Computed values

We ran optB86b-vdW on MgAu6Ag (space group P-6m2) and found that its DOS near EF (about ±0.4 eV) is 0.305 states/eV per atom.